Computed values

formula & symmetry & case & theory & bond distance r_Al–N (bond with the largest elongation, ε_tensile = 0%) [angstrom] & bond distance r_Al–N (bond with the largest elongation, ε_tensile = 1%) [angstrom] & bond distance r_Al–N (bond with the largest elongation, ε_tensile = 2.5%) [angstrom] & bond distance r_Al–N (bond with the largest elongation, ε_tensile = 5%) [angstrom] & bond distance r_Al–N (bond with the largest elongation, ε_tensile = 7.5%) [angstrom] & bond distance r_Al–N (bond with the largest elongation, ε_tensile = 10%) [angstrom] \\
\hline
AlN & P63mc & wurtzite structure, under a constant hydrostatic pressure of 4 GPa, in tension along [2-1-10], other stresses relaxed, stress and strain counted from the hydrostatic state & DFT (r2SCAN) & 1.875 & 1.881 & 1.889 & 1.903 & 1.918 & 1.932 \\